1. a-SiO$_{2}$ (4.1 OH/nm²), HfCl4 adsorbed on a full inhibitor layer of benzotriazole (bound by benzotriazole + OH* → C6H4N3* + H2O; 2.1 per nm²), less one molecule per cell,, A = 1.45 nm², P = 10 Pa: transition-state theory on optB88-vdW//r²SCAN+rVV10 (remark: not checked against measurements; one patch of a glass that a learned potential made; the reference layer relaxed to a lower form; the slab has a lower form; with estimated vibrations) log10(equilibrium coverage) of the molecularly adsorbed species at 250 °C, as a fraction of sites and with reactions neglected -0.2